## WMoF6 in P4/mmm
r²SCAN+U results
density: 4.67 g/cm³
energy above competing phases: 13 meV/atom

## Mg(OH)₂ in Pmn2₁
DFT (r2SCAN) results
formation energy: -1.81 eV per atom
measured: Mg(OH)2 (P-3m1): formation enthalpy -924.2 kJ/mol, or -1.916 eV/atom (298 K, crystalline)